HSE06 gives NaSb5O8 in P-1 a calculated energy band gap of 3.6 eV. r²SCAN gives the Ta-Mo-Mn compound Ta4MoMn in P4/mmm a C_abs/V of a small sphere in water (400–700 nm) of 9.9 μm²/μm³ and a C_abs/V of a small sphere in water (700–1350 nm) of 4.3 μm²/μm³. r2SCAN+U+rVV10 predicts that the potassium cobalt chloride KCo2Cl6 in C2/c has a largest on-site spin moment (sphere-integrated) of 2.65 μ_B and a stabilization energy of the best altermagnetic state over the best competing magnetic state of -1.0 meV per magnetic atom. r2SCAN+U shifted to the HSE06 gap predicts that HgMnTeO6 in P312 has a n⊥c (λ = 589 nm) of 2.40 and a refractive index along the c axis at 589 nm of 2.25. r2SCAN+rVV10 predicts that La5PtSe4 in I4/mmm has a plasma frequency of 3.11 eV, a vF,rms of 4.34 ×10⁵ m/s, an interconnect figure of merit ρλ of 24.4 ×10⁻¹⁶ Ω m², a smallest principal plasma frequency of 2.43 eV, a maximum plasma frequency of 3.40 eV and a ρ0λ along the best axis of 21.3 ×10⁻¹⁶ Ω m². r2SCAN+U predicts that Zn2NiV3O8 in C2 has a second-order elastic constant C46 of 16.4 GPa. r2SCAN+U+rVV10 predicts that the sodium thallium manganese bromide NaTl2MnBr6 in P-1 has a DOS effective mass md* of the conduction band of 2.9 m_0, an effective density of states in the conduction band at 300 K of 1.3e+20 cm^-3, an energy offset of the next same-spin conduction band of 3.55 eV, an E_CBM(opposite spin) − E_CBM of 2.81 eV, a hole effective mass of 2.3 m_0 and a density-of-states mass md* for holes of 4.1 m_0. r²SCAN gives C22H42Cl4N4Pd in C2/m a r2SCAN gap without SOC of 2.23 eV. r²SCAN predicts that the magnesium rhodium gallium boride Mg2Rh5GaB2 in P4/mbm has an electron occupation of the 2p subshell per boron atom of 2.4 and a mean energy of the filled boron 2p states measured from the Fermi level of -4.64 eV. r2SCAN+U predicts that spherocobaltite (CoCO3) has a second-order elastic constant C11 of 267 GPa, a second-order elastic constant C12 of 113 GPa, a second-order elastic constant C13 of 83.7 GPa, a second-order elastic constant C33 of 160 GPa, a second-order elastic constant C44 of 54.4 GPa and a second-order elastic constant C14 of 17.7 GPa. r²SCAN predicts that the Ca-Y-Cu-Al compound CaY2Cu2Al7 in R-3m has a ⟨V_Bader⟩(Ca) of 14.0 Å^3, a ⟨V_Bader⟩(Y) of 17.0 Å^3, a ⟨V_Bader⟩(Cu) of 22.7 Å^3 and a ⟨V_Bader⟩(Al) of 18.5 Å^3. r²SCAN predicts that BaAu5Sn2 in Immm has a Fermi-level density of states g(EF) in the presence of SOC of 0.38 per eV per atom. r²SCAN predicts that the strontium gallium germanide SrGaGe3 in P2_1/m has a ⟨V_Bader⟩(Sr) of 19.2 Å^3, a ⟨V_Bader⟩(Ga) of 19.9 Å^3 and a ⟨V_Bader⟩(Ge) of 26.9 Å^3. r²SCAN predicts that the Ag-Zn compound Ag5Zn in R32 has a 4d-projected local density of states at the Fermi level per eV per silver atom of 0.038 and a 3d-projected local density of states at the Fermi level per eV per zinc atom of 0.004. r²SCAN gives the zirconium nickel silicide ZrNi2Si2 in I4/mmm (remark: metallic, and in good metals electrons carry most of the heat) an electronic heat conductivity λe at 300 K by the Wiedemann–Franz–Lorenz law of 59 W/mK, a B/G ratio of 2.05, a speed of longitudinal sound waves of 6.84 km/s, a S-wave velocity VS of 3.72 km/s, an average sound speed v_avg of 4.15 km/s, a Debye characteristic temperature of 518 K and an amorphous limit of the lattice thermal conductivity of 1.4 W/mK. r²SCAN predicts that MnRh2As in Immm has a volume per atom of 14 Å3/atom. r²SCAN gives Sc8P4S3 in C2/m an electron occupation of the 3d subshell per scandium atom of 1.9, a mean energy of the filled scandium 3d states measured from the Fermi level of -3.03 eV, an electron occupation of the 3p subshell per phosphorus atom of 4.1, a mean energy of the filled phosphorus 3p states measured from the Fermi level of -3.41 eV, an electron occupation of the 3p subshell per sulfur atom of 4.8 and a mean energy of the filled sulfur 3p states measured from the Fermi level of -5.26 eV. r²SCAN predicts that the Rh-Pd-Al compound RhPd2Al3 in P-3m1 has a C_abs/V of a small sphere in water (400–700 nm) of 31 μm²/μm³ and a C_abs/V of a small sphere in water (700–1350 nm) of 4.9 μm²/μm³. r2SCAN+rVV10 shifted to the HSE06 gap predicts that the strontium uranium sulfide Sr3US6 in R-3c has a long-wavelength index of refraction of 2.37, an ε_inf of 5.61, a real refractive index (589 nm) of 2.63, an optical anisotropy Δn in the long-wavelength limit of 0.090, a birefringence at 589 nm of 0.122 and a direct absorption edge (α = 1 μm⁻¹) of 2.56 eV. r2SCAN+rVV10 predicts that C6H18N2O6S2Zn in C2/c has a compression modulus of 20 GPa. r2SCAN shifted to the HSE06 gap predicts that the thallium ruthenium fluoride TlRuF5 in C2/c has a calculated optical absorption onset relative to Eg of 0.04 eV, a direct absorption edge (α = 10 μm⁻¹) of 3.42 eV, a direct-transition absorption coefficient α(589 nm) of 0.00 per μm and an ideal solar conversion efficiency of a 0.5 micron thick PV cell without phonon-assisted absorption of 9.8 %. r2SCAN+rVV10 predicts that C18H32MnN2O8P2 in P-1 has a bandgap pressure coefficient αP of -125 meV/GPa, a calculated V(dE_g/dV) of 1.95 eV, a calculated direct-gap volume deformation potential aV of 2.03 eV, a volume scaling exponent of the magnetic moment of -0.01 and a bulk modulus under hydrostatic loading of 15.6 GPa. r2SCAN+rVV10 predicts that Ba2Au3SnSb4 in P-4m2 has a C_abs/V of a small sphere in water (400–700 nm) of 15 μm²/μm³ and a C_abs/V of a small sphere in water (700–1350 nm) of 5.4 μm²/μm³. r²SCAN predicts that the scandium niobium boride ScNb2B6 in P6/mmm has a modulus of elasticity in shear of 236 GPa, a Young's modulus E of 546 GPa, a Poisson's ratio of 0.16, a crystal density of 5.83 g/cm^3, a bulk modulus under hydrostatic loading of 263 GPa and a universal anisotropy factor AU of 0.18. r²SCAN predicts that the Hf-Nb-Ag compound Hf2NbAg in P4/mmm has a Bader partial charge averaged over Hf sites of 0.89 e, a Bader partial charge averaged over Nb sites of -0.60 e and a Bader partial charge averaged over Ag sites of -1.18 e. HSE06 gives Mg(VO)4(PO4)4 in P1 a calculated energy band gap of 2.1 eV. r2SCAN+rVV10 predicts that La4CSb2 in I4/mmm has a NN La–C separation of 2.55 angstrom and a NN La–Sb separation of 3.31 angstrom. r2SCAN+rVV10 gives Co(BrO4)2·6H2O in P-3m1 a Co magnetic moment of 2.62 μ_B. r²SCAN predicts that the indium tantalum oxide InTaO4 in C2/m has an energy separation ΔE to the next valence band of 0.04 eV. r²SCAN predicts that the strontium calcium tantalum oxide Sr4CaTa3O12 in Im-3m has an optical dielectric constant (real part, 633 nm) of 3.1 and an imaginary dielectric function ε2(633 nm) of 0.84. r2SCAN+rVV10 predicts that OsCl3F in Pmma has a NN Os–F separation of 1.90 angstrom and a NN Os–Cl separation of 2.24 angstrom. r²SCAN predicts that Ta3FeRu2 in Cmmm has a ⟨ε2^inter⟩ (800–2500 nm) of 39.